(11-20)-oriented wurtzite AlAs surface, film thickness 10.0 Å | r2SCAN | E$_{surf}$: 0.79 J/m2
β-V$_{2}$Cu$_{3}$O$_{8}$ | SOGGA11 (remark: not the ground state; doubtful: it includes the strain energy of another functional's geometry) | formation energy: -1.14 eV atom⁻¹
CrNb$_{4}$N$_{5}$ [I4/m, tetragonal] | PBEsol | D(E) averaged from about 0.2 eV below to about 0.2 eV above E$_{F}$: 0.437 states/eV per atom | spin polarization P close to the Fermi level: 20.71 % | largest single-site spin moment (m$_{max}$): 2.305 Bohr magnetons
(11-20)-oriented VLiSe$_{2}$ surface [R3m, rhombohedral], film thickness 13.4 Å | SCAN+rVV10 | conduction band minimum below the vacuum level: 4.35 eV
cubic perovskite SrSiO$_{3}$, Ta$_{Sr}$ center, 1 of 7 replaced | r2SCAN+D3(BJ) (remark: doubtful: the moment doesn't fit the electron count, so bands are partly filled on this k-mesh) | net magnetic moment of the simulation cell (spin only): 1.816 Bohr magnetons | largest single-site spin moment (m$_{max}$): 1.220 Bohr magnetons
(11-20)-oriented ordered Cd$_{0.25}$Hg$_{0.75}$Se$_{0.5}$Te$_{0.5}$ surface [R3m, rhombohedral], film thickness 6.7 Å | BEEF-vdW | ionisation energy: 5.38 eV
Sn$_{3}$TiS$_{8}$ [R-3m, rhombohedral], neutral Ti$_{i}$ center, 24-site supercell, all Δμ = 0 relative to the elemental phases | MACE-MPA-0 (machine-learned potential) (remark: doubtful: a label or description may not fit the structure that was computed) | E$_{form}$: -2.92 eV
ordered Hg$_{0.2}$Zn$_{0.8}$S [I-4, tetragonal], neutral H$_{i}$ center, 30-site supercell, all Δμ = 0 relative to the elemental phases | WC (remark: doubtful: it includes the strain energy of another functional's geometry) | E$_{form}$: 1.81 eV